* RbPdRu2O8 (C2/m): r²SCAN net magnetization 0.00 μB per atom
* HfNbCr (Imma): r²SCAN magnitude of the Nb quadrupole coupling constant 39.5 MHz, highest-frequency Nb NQR line 6.09 MHz, V_zz at the Cr nucleus -1.16 ×10²¹ V/m², η of the EFG at Cr 0.76, magnitude of the Cr quadrupole coupling constant 4.20 MHz, highest-frequency Cr NQR line 2.29 MHz
* Y4CoGa (C2/c): r²SCAN average volume per atom 26.1 Å³/atom
* CeB2O4Cl (P-1): r²SCAN+U dE_g/dP -5.9 meV/GPa, theoretical bandgap volume deformation potential α_V 0.44 eV, theoretical rate of change of the minimum vertical gap with the natural logarithm of volume 0.48 eV, normalized volume derivative of the magnetic moment, (V/M)(dM/dV) 0.04, bulk modulus B 73.8 GPa
* La-Au-Zn-Al compound La2Au3Zn4Al (#115): r²SCAN shear modulus 22.1 GPa, E-modulus 61.4 GPa, Poisson coefficient 0.39, volumetric mass density 9.40 g/cm³, bulk modulus B 91.0 GPa, elastic anisotropy (universal index) 1.0
* K2Hg2TeO6 (#12): r²SCAN V_zz at the K nucleus -3.18 ×10²¹ V/m², η of the EFG at K 0.58, magnitude of the K quadrupole coupling constant 4.64 MHz, highest-frequency K NQR line 2.45 MHz, V_zz at the Te nucleus 5.90 ×10²¹ V/m², η of the EFG at Te 0.45
* Sr-Pd-Zn compound Sr3Pd3Zn (#12): r²SCAN enthalpy of formation -0.59 eV atom⁻¹
* Ta-Ni-Ga compound TaNi12Ga3 (#123): r²SCAN NN Ni–Ga separation 2.48 Å, NN Ni–Ni separation 2.50 Å, NN Ta–Ni separation 2.53 Å
* Ir2AuSn4 (R-3m): r²SCAN ε′(633 nm) 0.88, optical dielectric constant (imaginary part, 633 nm) 15
* rubidium plutonium telluride RbPuTe2 (#166): r²SCAN+rVV10 occupation n_4p per Rb atom 6.0, barycentre of the filled part of the Rb 4p band referenced to the valence band edge E_v -11.86 eV, occupation n_6d per Pu atom 2.1, occupation n_5f per Pu atom 5.3, barycentre of the filled part of the Pu 5f band referenced to the valence band edge E_v -1.26 eV, occupation n_5s per Te atom 1.7
* In-Sn compound In5Sn6 (#12): r²SCAN mean atoms-in-molecules (AIM) charge on In 0.14 e, mean atoms-in-molecules (AIM) charge on Sn -0.12 e
* Nb-Fe-Ru compound Nb6FeRu5 (#12): r²SCAN maximum spin moment within an atomic sphere 2.28 Bohr magnetons